Relaxed structures from a DFT study of a free-standing (101) film of 3 cation layers cut from non-polar orthorhombic (Pbcn) Hf0.5Zr0.5O2; indexed on a 4.9 × 5.7 × 5.2 Å cell, Hf and Zr in alternate planes, bare

They can include metastable forms, forms that only their symmetry keeps from distorting, and reference structures, such as a clean host or a free molecule. Many lattices were held, and may come from another functional. Learned potentials proposed many of the starting structures, and made any amorphous part.

A film (3 Hf, 12 O and 3 Zr atoms), relaxed in r2SCAN+rVV10:
18
Lattice="5.6945 0 0 0 7.185 0 0 0 18.7" pbc="T T F"
O 5.072 1.386 7.011
O 2.206 5.927 7.593
Zr 4.513 3.136 7.654
Hf 3.73 0.039 7.791
O 2.687 1.859 7.766
O 4.939 5.484 7.955
O 0.632 3.414 8.613
Hf 1.028 5.461 9.043
O 3.866 3.081 9.459
O 3.342 0.304 9.709
O 0.587 0.241 9.804
Zr 1.828 2.176 9.791
O 2.13 4.389 10.506
Zr 4.692 0.554 11.112
O 5.691 2.426 11.224
Hf 4.032 3.799 11.262
O 4.704 5.716 11.586
O 3.116 2.005 11.689

A film (3 Hf, 12 O and 3 Zr atoms), relaxed in r2SCAN+rVV10:
18
Lattice="5.6945 0 0 0 7.185 0 0 0 18.8" pbc="T T F"
O 1.098 0.239 6.993
Zr 1.821 5.58 7.548
O 3.617 6.324 7.559
Hf 1.116 2.07 7.846
O 2.763 3.477 7.874
O 0.21 3.945 7.888
O 5.016 1.628 8.838
O 2.129 1.274 9.32
Zr 4.281 3.564 9.4
Hf 3.932 7.158 9.402
O 2.124 5.862 9.48
O 5.012 5.501 9.964
O 0.208 3.184 10.916
O 2.76 3.655 10.922
Hf 1.113 5.061 10.953
O 3.615 0.807 11.245
Zr 1.818 1.552 11.252
O 1.095 6.892 11.807
